{"compound": "natrite (Na2CO3)", "method": "DFT-r2SCAN", "remark": "doubtful", "directionally averaged hole effective mass (harmonic mean) [m_0]": 3.039}
{"compound": "tetragonal YInAl2N4", "space_group": "P4/mmm, No. 123", "method": "DFT-r2SCAN", "remark": "doubtful", "directionally averaged hole effective mass (harmonic mean) [m_0]": 0.720}
{"compound": "orthorhombic ordered Sn0.5Si0.5O2", "space_group": "Cmmm, No. 65", "system": "using the GeSiO4 cell parameters", "method": "GLLB-SC", "directionally averaged hole effective mass (harmonic mean) [m_0]": 1.466}
{"compound": "Sr2SnTiO6", "space_group": "Fm-3m", "method": "DFT-PBEsol", "remark": "doubtful", "directionally averaged hole effective mass (harmonic mean) [m_0]": 1.076}
{"compound": "orthorhombic In2O3", "space_group": "Pbca, No. 61", "system": "strained +1.5% in shear between [100] and [001]", "method": "DFT-PBEsol", "remark": "doubtful", "directionally averaged hole effective mass (harmonic mean) [m_0]": 2.353}
{"compound": "trigonal Mg3CdZn2Se6", "space_group": "P3m1, No. 156", "method": "DFT-PBE", "directionally averaged hole effective mass (harmonic mean) [m_0]": 0.452}
{"compound": "monoclinic TaVO5", "space_group": "P2_1/m, No. 11", "system": "-3% [100] uniaxial strain", "method": "DFT-r2SCAN", "directionally averaged hole effective mass (harmonic mean) [m_0]": 2.214, "ΔE vs. the undeformed cell [meV atom⁻¹]": 11.48, "tension-positive uniaxial stress [GPa]": -11.44}
{"compound": "monoclinic TaNbO5", "space_group": "Pm, No. 6", "system": "+0.75% (001) biaxial strain", "method": "DFT-PBEsol", "remark": "doubtful", "directionally averaged hole effective mass (harmonic mean) [m_0]": 2.166}
{"compound": "W4S7Se", "space_group": "Pm", "method": "rev-vdW-DF2", "directionally averaged hole effective mass (harmonic mean) [m_0]": 0.646}
{"compound": "trigonal ordered Ga0.5Al0.5N", "space_group": "P3m1, No. 156", "system": "+2% axial strain along [0001] at fixed cross-section", "method": "DFT (LDA)", "directionally averaged hole effective mass (harmonic mean) [m_0]": 0.596, "ΔE vs. the undeformed cell [meV atom⁻¹]": 5.358, "tension-positive uniaxial stress [GPa]": 7.928}
{"compound": "SnSi6C7", "space_group": "R3m", "method": "GFN1-xTB (tight binding)", "directionally averaged hole effective mass (harmonic mean) [m_0]": 1.683}
{"compound": "rhombohedral ordered Si0.5Ge0.5", "space_group": "R-3m, No. 166", "method": "DFT (LDA)", "directionally averaged hole effective mass (harmonic mean) [m_0]": 0.148}
{"compound": "rhombohedral ordered Y3Sc0.5Al0.5N4", "space_group": "R-3m, No. 166", "method": "DFT-r2SCAN", "directionally averaged hole effective mass (harmonic mean) [m_0]": 0.426}
{"compound": "Na2PbO2", "space_group": "P212121", "method": "DFT-PBEsol", "directionally averaged hole effective mass (harmonic mean) [m_0]": 1.048, "Hill-averaged shear modulus GH [GPa]": 20.81, "isotropic Young's modulus in the Voigt–Reuss–Hill (VRH) scheme [GPa]": 50.33, "ν (Hill average)": 0.209, "longitudinal wave speed cL in a polycrystal [km s⁻¹]": 3.157}
{"compound": "orthorhombic ordered ZnS0.25Te0.5Se0.25", "space_group": "Pmm2, No. 25", "method": "mBJ", "directionally averaged hole effective mass (harmonic mean) [m_0]": 0.370}
{"compound": "orthorhombic Mg6S3SeTe2", "space_group": "Pmm2, No. 25", "method": "DFT (LDA)", "remark": "doubtful", "directionally averaged hole effective mass (harmonic mean) [m_0]": 0.666}
{"compound": "tetragonal CsY2CAs", "space_group": "P4mm, No. 99", "method": "WC", "remark": "doubtful", "directionally averaged hole effective mass (harmonic mean) [m_0]": 0.662}
{"compound": "rhombohedral Al2B3N5", "space_group": "R3m, No. 160", "method": "DFT-PBEsol", "directionally averaged hole effective mass (harmonic mean) [m_0]": 1.017}
{"compound": "tetragonal ScTaO4", "space_group": "P-4m2, No. 115", "method": "DFT (LDA)", "directionally averaged hole effective mass (harmonic mean) [m_0]": 1.150}
{"compound": "tetragonal LiSb2NbO6", "space_group": "P4mm, No. 99", "method": "r2SCAN+rVV10", "directionally averaged hole effective mass (harmonic mean) [m_0]": 1.034}
{"compound": "trigonal ordered Hf0.5Zr0.5S1.5Se0.5", "space_group": "P3m1, No. 156", "method": "PBE+D3(BJ)", "directionally averaged hole effective mass (harmonic mean) [m_0]": 0.293, "Hill-averaged shear modulus GH [GPa]": 27.78, "isotropic Young's modulus in the Voigt–Reuss–Hill (VRH) scheme [GPa]": 67.39, "elastic stiffness coefficient c11 [GPa]": 135.7, "elastic stiffness coefficient c12 [GPa]": 26.45}
{"compound": "monoclinic GeHf2N4", "space_group": "P2_1/m, No. 11", "method": "DFT-PBE", "remark": "doubtful", "directionally averaged hole effective mass (harmonic mean) [m_0]": 1.381}
{"compound": "trigonal Pb2SbCl", "space_group": "P3m1, No. 156", "method": "DFT-PBE", "directionally averaged hole effective mass (harmonic mean) [m_0]": 0.969}
{"compound": "tetragonal NaInRe2O8", "space_group": "I-4, No. 82", "method": "AM05", "directionally averaged hole effective mass (harmonic mean) [m_0]": 1.781}
{"compound": "monoclinic ordered W0.5Mo0.5S0.25Se1.75", "space_group": "Pm, No. 6", "system": "+1.5% (001) biaxial strain", "method": "DFT (LDA)", "directionally averaged hole effective mass (harmonic mean) [m_0]": 0.821}
{"compound": "rhombohedral Al5P3N2", "space_group": "R3m, No. 160", "method": "DFT-r2SCAN", "remark": "doubtful: the gap is so narrow that the bands may be inverted", "directionally averaged hole effective mass (harmonic mean) [m_0]": 0.421}
{"compound": "MgZn5O6", "space_group": "Cm", "system": "-1.6% biaxial strain in the (001) plane", "method": "DFT-PBE", "directionally averaged hole effective mass (harmonic mean) [m_0]": 0.590, "ΔE vs. the undeformed cell [meV atom⁻¹]": 3.543, "average in-plane normal stress (+ tensile, − compressive) [GPa]": -2.775}
{"compound": "trigonal Mg3Zn2CdS3Se3", "space_group": "P31m, No. 157", "system": "-1.2% [0001] uniaxial strain", "method": "DFT-PBEsol", "directionally averaged hole effective mass (harmonic mean) [m_0]": 0.343, "ΔE vs. the undeformed cell [meV atom⁻¹]": 0.687, "tension-positive uniaxial stress [GPa]": -0.775}
{"compound": "tetragonal CsInClBr", "space_group": "P4mm, No. 99", "method": "DFT-r2SCAN", "remark": "doubtful", "directionally averaged hole effective mass (harmonic mean) [m_0]": 1.341}
{"compound": "orthorhombic ScB5N6", "space_group": "Amm2, No. 38", "method": "r2SCAN+rVV10", "remark": "doubtful", "directionally averaged hole effective mass (harmonic mean) [m_0]": 1.268}
{"compound": "orthorhombic ordered PbZr0.5Ti0.5O3", "space_group": "Amm2, No. 38", "method": "DFT-PBE", "directionally averaged hole effective mass (harmonic mean) [m_0]": 0.608}
{"compound": "orthorhombic Li5PS4Cl2", "space_group": "Amm2, No. 38", "method": "TPSS", "directionally averaged hole effective mass (harmonic mean) [m_0]": 1.455}